Simulation summary

MgLa2Li3Al4 (space group P-4m2, tetragonal) was studied in r²SCAN+SOC, where its mean atomic volume equals 22.5 Å³/atom. Mg2Hg2Zn3CuS8 (space group Pm, monoclinic) was studied in r2SCAN, where its mean atomic volume equals 21.5 Å³/atom. Within r2SCAN, ordered Tl2Se2.5Te0.5 (space group I4/m, tetragonal) is found to have an electronic density of states near the Fermi level (within about 0.2 eV) of 0.513 states/eV per atom. Cu2CdSnSeTe3 (space group Cm) (-3% uniaxial strain along [100]) was studied in HSE12s, where its calculated Eg equals 0.64 eV. AgC2N3 (space group Pnma, orthorhombic) (at 2 GPa) was studied in r2SCAN (remark: doubtful), where its hole effective mass (harmonic mean over directions) equals 1.524 mₑ. YScCTe (space group P6_3mc, hexagonal) (at the lattice parameters of YScCSe) was studied in r²SCAN+rVV10+SOC, where its calculated Eg equals 0.00 eV. SrCuSeF (space group P4/nmm) (+0.75% biaxial strain in the (001) plane) was studied in MS2, where its 50th-percentile optical transition energy equals 5.709 eV. Re3Pd5 (space group Cmmm, orthorhombic) was studied in r2SCAN, where its heat of formation equals 0.24 eV atom⁻¹. ordered ZnS0.5Se0.5 (space group Cm, monoclinic) was studied in PBEsol, where its mean atomic volume equals 20.8 Å³/atom. KPbGeO3F (space group P-6m2, hexagonal) was studied in AM05, where its calculated smallest direct gap equals 3.095 eV. Pb4Cd2O4BrCl3 (space group P1) (-1.5% biaxial strain in the (010) plane) was studied in rVV10, where its mean atomic volume equals 22.2 Å³/atom. Within mBEEF, IrCoPbO6 (space group P-31m, trigonal) is found to have an electronic density of states near the Fermi level (within about 0.4 eV) of 0.607 states/eV per atom, a spin polarization near EF of 19.21 % and a maximum site-projected spin moment of 0.330 μB. MoSeTe (space group Cm, monoclinic) (biaxial ε∥ = -0.5%, (100) plane) was studied in LDA, where its hole effective mass (harmonic mean over directions) equals 1.149 mₑ, its E(ε) − E(0) equals 0.674 meV per atom and its average in-plane stress (tensile positive) equals -0.983 GPa. Within PBEsol, PbCd3Te4 (space group R3m, rhombohedral) (at the lattice parameters of PbZn3Te4) is found to have a hole effective mass (harmonic mean over directions) of 0.396 mₑ. Ti3Co2RuSi3 (space group Cm, monoclinic) was studied in PBEsol, where its electronic density of states near the Fermi level (within about 0.2 eV) equals 0.712 states/eV per atom. Within LDA, NiAgCu2 (space group P2/m, monoclinic) (biaxial ε∥ = +2%, (100) plane) is found to have a mean atomic volume of 12.3 Å³/atom.